Calculated properties

compound; space group; system; theory; remark; result
Rb2PdF5; P4/mmm, tetragonal; (100) plane strained biaxially by +1.2%; rev-vdW-DF2; -; "density of states within about 0.2 eV of the Fermi level 0.072 states/eV per atom; energy relative to the unstrained cell 1.425 meV/atom; mean in-plane stress, positive in tension 0.942 GPa"
SrIrZn2; R3m, rhombohedral; (0001) plane strained biaxially by -1.5%; r2SCAN; -; "density of states within about 0.2 eV of the Fermi level 0.443 states/eV per atom; mean Fermi velocity 4.350 10⁵ m/s; energy relative to the unstrained cell 7.170 meV/atom; mean in-plane stress, positive in tension -3.485 GPa"
BaNiSn3; I4mm; -2% biaxial strain in the (001) plane; SG4; -; "density of states within about 0.2 eV of the Fermi level 0.332 states/eV per atom; energy relative to the unstrained cell 8.466 meV/atom; mean in-plane stress, positive in tension -2.729 GPa"
Ti6AgAl; P-6m2, hexagonal; -; MS1; doubtful: the average over energy may be far from the value at the Fermi level itself, and can even change the other way; density of states within about 0.2 eV of the Fermi level 1.422 states/eV per atom
IrRh2Pt; I-4m2; -; HSE06; -; "density of states within about 0.2 eV of the Fermi level 0.936 states/eV per atom; mean Fermi velocity 5.343 10⁵ m/s"
Pt3Cd; Pm-3m, cubic; -; r2SCAN; -; "density of states within about 0.2 eV of the Fermi level 0.883 states/eV per atom; mean Fermi velocity 4.511 10⁵ m/s"
Au3In; Pm-3m, cubic; -; PBEsol; -; "density of states within about 0.2 eV of the Fermi level 0.314 states/eV per atom; mean Fermi velocity 11.64 10⁵ m/s; shear modulus (Hill average) 18.27 GPa; Young's modulus (Hill average) 52.56 GPa; elastic constant C11 159.2 GPa; elastic constant C12 133.4 GPa"
TaNiGe; P-6m2; -; LDA; -; "density of states within about 0.2 eV of the Fermi level 0.648 states/eV per atom; mean Fermi velocity 2.305 10⁵ m/s"